Simulation summary

Within r2SCAN meta-GGA, nitrogen substituting for oxygen in amorphous indium gallium zinc oxide (In:Ga:Zn = 3:1:1) (parent site O, CN = 3: Zn 1.91 Å, In 2.02 Å, In 2.03 Å, Fermi level: CBM, references: ½N2, ½O2) (remark: a learned potential made the glass; not checked against measurements, and a related check on crystals missed; a single hole may be bound too weakly; one site in one model) is found to have an energy of formation for charge state 0 of 4.67 eV.
CH2CH2CH2C* on Ru(0001) was studied in RPBE//rev-vdW-DF2 (remark: the same calculation in rev-vdW-DF2 missed its lab check), where its formation energy (reference species: CH4(g), H2(g)) equals 3.82 eV.
Within HISS, one H atom captured in an O vacancy in a-InGaZnO_x (In:Ga:Zn = 10:1:1) (mean over sites, EF = E_CBM, vs. ½O2 and ½H2) (remark: a learned potential made the glass; not checked against measurements; some of its traps are shallow in r2SCAN, and may ionise in a larger cell) is found to have an energy of formation for charge state -1 of 4.89 eV.
CCHCHCHCCHCH2CO* on Rh(211) was studied in optB88-vdW//rev-vdW-DF2 (remark: the same calculation in rev-vdW-DF2 missed its lab check), where its formation energy w.r.t. CH4(g) + H2O(g) + H2(g) equals 7.05 eV.
CH3N(C)CH2CCH* on Ni(111) was studied in optB88-vdW//rev-vdW-DF2 (remark: the same calculation in rev-vdW-DF2 missed its lab check), where its formation energy w.r.t. CH4(g) + NH3(g) + H2(g) equals 4.89 eV.
Within HISS, near-interface oxygen vacancy in a-Al2O3/a-InGaZn4O7 (at a depth of 0.2 Å in amorphous InGaZn4O7 from interface 2, with 1 Al, 1 In and 1 Zn nearest neighbors, EF = E_VBM of a-InGaZn4O7, relative to molecular O2) (remark: one site in one model; not checked against measurements) is found to have a formation energy for a defect charge of +1 of 1.53 eV and a formation energy for a defect charge of 0 of 3.94 eV.
Within HSE06 (relaxed in HSE06), the interstitial O2 molecule in InGaZnO4 (amorphous, 3 K/ps cooling) (EF = E_CBM, with respect to O2(g), site bordering a void, geometry at charge 0: spin-triplet O2, both O atoms without metal bonds) (remark: a learned potential made the glass; not checked against measurements, and a related check on crystals missed; without dispersion; one site in one model) is found to have an energy of formation for charge state 0 of 1.13 eV.
CH3CC adsorbed on Al/Ni-terminated NiAl(110) precovered with 12.8 Al per nm² (0.94 nm² cell) was studied in RPBE//rev-vdW-DF2 (remark: the same calculation in rev-vdW-DF2 missed its lab check on clean surfaces), where its formation energy (reference species: CH4(g), H2(g)) equals 4.84 eV and its change in E_ads with respect to the pristine surface (positive = less strongly bound) equals 0.32 eV.
Within HSE06 (relaxed in HSE06), one Cl atom replacing one O atom in amorphous In-Zn oxide (In:Zn atomic ratio 1:1) (mean over sites, EF = E_CBM, vs. ½Cl2 and ½O2) (remark: a learned potential made the glass; not checked against measurements; some sites trap no further electrons) is found to have an energy of formation for charge state +1 of 1.26 eV.
nitrogen substituting for oxygen in amorphous indium gallium zinc oxide (In:Ga:Zn = 2:3:1) (at an O site originally bonded to Ga at 1.86 Å, In at 2.05 Å, Ga at 2.23 Å, Fermi level at the conduction band minimum, against ½N2 and ½O2) was studied in HSE06 (relaxed in HSE06) (remark: a learned potential made the glass; not checked against measurements, and a related check on crystals missed; one site in one model; may include the glass's own relaxation), where its energy of formation for charge state +1 equals 5.13 eV, its energy of formation for charge state 0 equals 4.50 eV and its energy of formation for charge state -1 equals 3.33 eV.
CHCC* on Mo(111) was studied in RPBE//rev-vdW-DF2 (remark: the same calculation in rev-vdW-DF2 missed its lab check), where its formation energy (reference species: CH4(g), H2(g)) equals 3.66 eV.
CH3C(CH3)N on the Co/Si-terminated (100) surface of CoSi was studied in RPBE//rev-vdW-DF2 (remark: the same calculation in rev-vdW-DF2 missed its lab check), where its formation energy w.r.t. CH4(g) + NH3(g) + H2(g) equals 2.89 eV.
SiH2Cl on Si-terminated RhSi(011) in the MnP structure, indexed with b < a < c was studied in r2SCAN+rVV10//rev-vdW-DF2 (remark: the same calculation in rev-vdW-DF2 missed its lab check; some starts fell apart, so it may be short-lived), where its formation energy w.r.t. SiH4(g) + HCl(g) + H2(g) equals -2.31 eV.
Within rev-vdW-DF2, CH2C(O)CHC(CH2)O adsorbed on Pt(111) (remark: this method missed its lab check) is found to have a formation energy w.r.t. CH4(g) + H2O(g) + H2(g) of 5.42 eV.
Within r2SCAN meta-GGA, an interstitial water molecule (undissociated or as an OH pair) in a-In2O3 (at a site beside a void where it rests at charge 0 as two hydroxyls, with O bonded to In at 2.18 Å, In at 2.22 Å, In at 2.27 Å, and O bonded to In at 2.19 Å, In at 2.20 Å, In at 2.35 Å, Fermi level at the conduction band minimum, against water vapour) (remark: a learned potential made the glass; not checked against measurements, and a related check on crystals missed; without dispersion; one site in one model) is found to have an energy of formation for charge state 0 of -1.05 eV.
SiOC(CH3)(CHC(CH3)(O)) adsorbed on Co(0001) was studied in r2SCAN+rVV10//rev-vdW-DF2 (remark: the same calculation in rev-vdW-DF2 missed its lab check; some starts fell apart, so it may be short-lived), where its formation energy referenced to gas-phase CH4, H2O, SiH4 and H2 equals 4.13 eV.
Within HSE06 hybrid DFT, nitrogen substituting for oxygen in amorphous indium gallium zinc oxide (In:Ga:Zn = 4:2:3) (mean over sites, EF = E_CBM, vs. ½N2 and ½O2) (remark: a learned potential made the glass; not checked against measurements, and a related check on crystals missed) is found to have an energy of formation for charge state +1 of 5.49 eV and an energy of formation for charge state -1 of 3.99 eV.
one Cl atom replacing one O atom in amorphous In-Zn oxide (In:Zn atomic ratio 5:1) (O site, pre-defect bonds to In of 2.09/2.10/2.16 Å, EF = EC, vs. ½Cl2 and ½O2) was studied in DD-PBE0 (remark: a learned potential made the glass; not checked against measurements; one site in one model; may include the glass's own relaxation; includes a lasting rearrangement of the glass), where its energy of formation for charge state +1 equals 1.44 eV.
Within optB88-vdW//rev-vdW-DF2, NH adsorbed on the silicon-terminated (112) face of tetragonal MoSi2 already covered with 9.7 nitrogen atoms per square nanometer (simulation cell of 1.24 nm² in the surface plane) (remark: the same calculation in rev-vdW-DF2 missed its lab check on clean surfaces; the surface itself rearranges; the layer has a lower arrangement that the search missed; may include a further rebuilding of the surface) is found to have a formation energy (reference species: NH3(g), H2(g)) of -1.41 eV and a change in E_ads with respect to the pristine surface (positive = less strongly bound) of -0.74 eV.
Within r2SCAN+rVV10//rev-vdW-DF2, Ru(tmm) adsorbed on Al-terminated RuAl(100) precovered with 1.9 tmm per nm² (1.07 nm² cell, tmm: trimethylenemethane) (remark: the same calculation in rev-vdW-DF2 missed its lab check on clean surfaces) is found to have an E_form (ref. Ru(s), CH4(g), H2(g)) of 4.45 eV and a change in E_ads with respect to the pristine surface (positive = less strongly bound) of -0.08 eV.
PO on CsCl-type RuSi(110) terminated by both Ru and Si was studied in optB88-vdW//rev-vdW-DF2 (remark: the same calculation in rev-vdW-DF2 missed its lab check), where its formation energy w.r.t. H2O(g) + PH3(g) + H2(g) equals -1.12 eV.
SiBr* on Si-terminated C54-TiSi2(111) precovered with 17.6 Si*/nm² (simulation cell of 1.36 nm² in the surface plane) was studied in rev-vdW-DF2 (remark: this method missed its lab check on clean surfaces; the surface itself rearranges; the layer rearranges into a lower form than its reference; the layer has a lower arrangement that the search missed; the search may have missed a lower arrangement of the layer), where its formation energy w.r.t. SiH4(g) + HBr(g) + H2(g) equals -1.87 eV and its change in E_ads with respect to the pristine surface (positive = less strongly bound) equals -0.78 eV.
interstitial O in non-crystalline Ga-Zn oxide of metal ratio Ga:Zn = 1:5 (EF = Ec, μ = ½E(O2), O_a–O_b peroxo species when q = 0, r(O_a–Zn) = 2.03, 2.04 Å, r(O_b–Zn) = 1.90, 2.16 Å) was studied in r2SCAN meta-GGA (remark: a learned potential made the glass; not checked against measurements, and a related check on crystals missed; one site in one model), where its energy of formation for charge state 0 equals 0.73 eV and its energy of formation for charge state -2 equals -1.58 eV.
Within HISS, F on O's site in amorphous In-Zn oxide (In:Zn = 1:2) (at an O site originally bonded to Zn at 1.99 Å, In at 2.17 Å, In at 2.19 Å, In at 2.35 Å, Fermi level at the conduction band minimum, against ½F2 and ½O2) (remark: a learned potential made the glass; not checked against measurements; one site in one model) is found to have an energy of formation for charge state +1 of -1.17 eV and an energy of formation for charge state -1 of 1.29 eV.